Calculated properties

- F-on-O substitutional defect at the 180° ferroelectric domain wall parallel to (11-20) in R3c LiNbO3, wall of Y type, charge +1, defect at (0.25, 0.625, 0.875) in the non-polar parent phase's rhombohedral cell, coverage of one defect per 82 Å² of wall: r²SCAN+rVV10 (remark: not checked against measurements) barrier for the same area of wall without the defect 0.212 eV
- the gas-phase dissociation TeF2⁻ → TeF⁻ + F: ωB97M-V//ωB97X-D3(BJ) (remark: not checked against measurements) dissociation energy at 0 K 3.77 eV
- baddeleyite-type hafnium oxide, bromine on the oxygen site (BrO), O site surrounded by 3 Hf atoms averaging 2.08 Å away, m_tot(q = +2) = 1 μB, m_tot(q = +1) = 0 μB: hybrid DFT (HSE06) (remark: it has rearranged away from the named sites; one charge is never the lowest (negative U); such barriers missed their lab check, and real ones can be far lower) classical capture barrier from the configuration-coordinate curves (electron capture at charge +2) 2.14 eV
- amorphous Si3N4 with 4.3 NH2 and 4.3 NH per nm², reaction NH2* + HCOOH → O2CH* + NH3, 1.16 nm² cell: r²SCAN+rVV10 (remark: this method missed its lab check on barriers; its edge-sharing tetrahedra may be unusually reactive; one patch of a glass that a learned potential made; the slab has a lower form) activation barrier (from the adsorbed state) 0.91 eV, transition-state energy (relative to the separated reactants) -0.11 eV
- gas-phase reaction Al(CH3CH2CH2CH2)(CH3)2 → Al(CH3CH2CH2CH2)(CH3) + CH3: r²SCAN-D4//PBE0-D3(BJ) (remark: not checked against measurements) reaction enthalpy at 298 K 320.4 kJ/mol
- amorphous Al2O3 film surface with an areal OH density of 7.2/nm², reaction PH3 → PH2* + H* (with the H going to the surface's O), slab cell with a surface area of 1.11 nm²: r²SCAN+rVV10 (remark: one patch of a glass that a learned potential made; other bonds change too; the slab has a lower form) Bader charge of the reacting Al atom at the transition state 2.58 e, Bader charge of the reacting O atom at the transition state -1.57 e, Bader charge of the reacting P atom at the transition state 0.50 e, Bader charge of the reacting H atom at the transition state 0.38 e
- In-Ga-Zn oxide (amorphous, 2:1:2 metal atomic ratio), O atom (neighbours Ga at 1.85 Å (which has 4 O), Zn at 2.02 Å (4 O), In at 2.23 Å (4 O), In at 2.34 Å (6 O); 2.58 Å from the defect) at an O vacancy (charge +1; the missing O was bonded to 1 In, 1 Ga and 1 Zn; nearest metals In at 2.1 Å, Zn at 2.2 Å, Ga at 2.5 Å, Zn at 3.4 Å and Zn at 3.5 Å): DFT (r2SCAN) (remark: a learned potential made the glass; it may ionize in a larger cell; this form is never the stable one in HSE06) net s spin on the atom (in its PAW sphere) 0.006 electrons, net p spin on the atom (in its PAW sphere) 0.050 electrons
- amorphous SiO2 film surface with an areal OH density of 4.1/nm², reaction O-H* + MoO2Cl2 → O-MoO2Cl* + HCl at a full inhibitor layer of (diethylamino)trimethylsilane (bound by SiMe3(NEt2) + H* → SiC3H9* + C4H11N; 2.8 per nm²), 1.45 nm² supercell, gas pressure 10 Pa: transition-state theory on rev-vdW-DF2//r²SCAN+rVV10 (remark: not checked against measurements; one patch of a glass that a learned potential made; the slab has a lower form; with estimated vibrations) log10 of the net rate per site in s⁻¹, ignoring competing reactions (250 °C) -10.4, log10 of the net rate per site in s⁻¹, ignoring competing reactions (400 °C) -8.3, log10 of the net rate per site in s⁻¹, ignoring competing reactions (550 °C) -7.0
- substitutional N at the O site in amorphous InGaZnO4, mean over 3 sites with 1 In + 2 Ga + 1 Zn around the replaced O: hybrid DFT (HSE06) (remark: a learned potential made the glass; not checked against measurements, and a related check on crystals missed) transition level above valence band (+1/-1) 1.55 eV
- decomposition of surface-bound SiH3SiH2SiH2 to surface-bound SiH3SiH2 and SiH2 on silicon-terminated NiSi2(111): rev-vdW-DF2 (remark: this method missed its lab check) activation barrier from the adsorbed reactant 0.68 eV
- the reaction MoCl3* → MoCl2* + Cl* on Si-terminated Mo3Si(110): harmonic transition-state theory on RPBE//rev-vdW-DF2 (remark: no saddle was found on the path) log10 of the forward rate constant in s⁻¹ (200 °C) 11.2, log10 of the forward rate constant in s⁻¹ (300 °C) 11.6, log10 of the forward rate constant in s⁻¹ (400 °C) 12.0, log10 of the backward rate constant in s⁻¹ (300 °C, per site at unit coverages) 11.1
- Si(111)-H surface, reaction Si3H8(g) + H* → SiH3* + Si2H6(g) (exchange with a surface group; the molecule's Si atom gives one of its own H atoms to the leaving group, and takes the surface's) at a surface Si atom, lateral cell area of 1.15 nm²: r²SCAN+rVV10 (remark: not checked against measurements; a higher saddle may lie on the way) activation barrier (from the adsorbed state) 1.82 eV, transition-state energy (relative to the separated reactants) 1.55 eV, reverse barrier (from the adsorbed products) 2.03 eV, overall barrier (largest rise from any state to a later one, desorption included) 1.82 eV
- beta-MoB (space group Cmcm), r2SCAN structure, axes c < a < b: LAK + Boltzmann transport with a constant mean free path (remark: the same calculation in r2SCAN missed its lab check) ordinary weak-field Hall coefficient at 295 K (negative if electron-like) (field along a) -0.575 ×10⁻¹⁰ m³/C, ordinary weak-field Hall coefficient at 295 K (negative if electron-like) (field along b) -0.580 ×10⁻¹⁰ m³/C, ordinary weak-field Hall coefficient at 295 K (negative if electron-like) (field along c) -1.22 ×10⁻¹⁰ m³/C, ordinary weak-field Hall coefficient at 295 K (negative if electron-like) (averaged over directions) -0.791 ×10⁻¹⁰ m³/C
- Si(nPr)Cl3 adsorbed on bare W(110), intact molecule, surface coverage 0.88 nm^-2: vdW-DF2 (remark: the same calculation in r2SCAN+rVV10 missed its lab check; at best metastable, as a reacted form is lower in r2SCAN+rVV10) adsorption energy (negative if bound) -0.55 eV
- the reaction Ru(MeCp)* + H* → Ru* + MeCpH* on Ru(0001), MeCpH: 1-methylcyclopentadiene: optB88-vdW//rev-vdW-DF2 (remark: the same calculation in rev-vdW-DF2 missed its lab check; the path may rise further; only an estimate, as no saddle converged) activation barrier from the separately adsorbed reactants 1.43 eV
- Sn adatom on free-standing 1H-MoSe2 monolayer with a MoSe_3 vacancy cut from the upper face, one Mo removed with three of its Se neighbours, adsorbed from above, 77-atom sheet supercell: r²SCAN+rVV10 highest filled level relative to the vacuum (on the atom's side) -5.16 eV, lowest empty level relative to the vacuum (on the atom's side) -4.66 eV
- Si-terminated IrSi(011) slab with one Ga atom substituted for Si in its uppermost atomic plane, shortest axis b, longest axis c: BEEF-vdW on rescaled rev-vdW-DF2 geometries (remark: the same calculation in rev-vdW-DF2 missed its lab check on pure metals) substitution energy (Ga taken from gaseous GaH3 minus 3/2 H2, Si returned to solid Si) -1.16 eV, segregation energy (from the like site 4.5 Å deep, negative if this site is favored) -0.77 eV
- GaCl3/H/Si0.5Ge0.5(100)-(2×1) with 1 ML H, i.e. one H per surface dimer atom, coverage 0.82 per nm², reacted: its Ga on 1 Ge, 1 of its Cl on 1 Si, inserted into a surface bond, and in the surface 1 Ge-Si bond opened: RPBE-D3//r²SCAN+rVV10 (remark: not checked against measurements; one random arrangement of the alloy; counts from the monomer, though the vapour can be largely dimers; other products may be lower) reactive adsorption energy from the gas (negative if exothermic) -0.87 eV
- Si–O bond scission by H3PO4 in water for the SiH(OH)2–OSiH3 cluster model of hydrogen silsesquioxane (HSQ), 3 additional H2O treated explicitly, etchant at 1 mol dm⁻³, associative route as a second alternative to the lowest found: ωB97M-V/SMD//B3LYP-D4 (remark: this method missed its lab check) Gibbs energy barrier at 25 °C (largest rise from the reactants or any minimum reached first) 78.4 kJ/mol
- amorphous In-Ga oxide (In:Ga = 2:1), Ga atom (bonded to 6 O; 3.69 Å from the defect) at interstitial H (charge +1; as a hydroxyl; nearest metals Ga at 2.5 Å, Ga at 2.6 Å, Ga at 2.6 Å, In at 2.8 Å and In at 2.9 Å): HSE06 on r²SCAN geometries (remark: such values missed their lab check; a learned potential made the glass) quadrupole coupling C_Q of ⁷¹Ga 24.5 MHz
- beta-Ga2O3 (space group C2/m), C on O's site next to interstitial H, charge +3, on the O site with 3 Ga at 1.84 to 1.94 Å, atom: O with 1 C at 1.46 Å and 2 Ga at 1.93 to 2.14 Å, 1.5 Å from the defect: PBEsol ΔSCF on r²SCAN geometries (remark: such values missed their lab check) core-level O 1s binding-energy shift (relative to the same site in the perfect crystal) 2.37 eV, core-level O 1s binding-energy shift (relative to the mean over O's sites in the perfect crystal) 2.15 eV
- reaction Cu(dmap)2* → Cu(CH3N(CH3)CH2C(CH3)O)(dmap)* + H* on Al-terminated θ-CuAl2(001) precovered with 5.5 CH3 per nm², 1.83 nm² cell, dmap: 1-dimethylamino-2-propoxide: rev-vdW-DF2 (remark: this method missed its lab check on clean surfaces' barriers; the surface itself rearranges; the layer rearranges into a higher form than its reference, and a lower one may exist) activation barrier from the adsorbed reactant 1.92 eV, energy of the transition state relative to the gas-phase reactant -1.71 eV
- surface decomposition of Al(CH3)Cl2* to Al(CH3)Cl* + Cl* on the Al termination of RuAl(100): r²SCAN+rVV10//rev-vdW-DF2 (remark: this method puts whole depositions too far uphill) reaction energy (each species adsorbed separately) 0.62 eV
- elementary step CH3C(CH3)N* + * → CH3C(CH2)N* + H* on Ni(111): harmonic transition-state theory on RPBE//rev-vdW-DF2 log10 of the forward rate constant in s⁻¹ (200 °C) 2.4, log10 of the forward rate constant in s⁻¹ (300 °C) 4.2, log10 of the forward rate constant in s⁻¹ (400 °C) 5.4, log10 of the backward rate constant in s⁻¹ (300 °C, per site at unit coverages) 7.3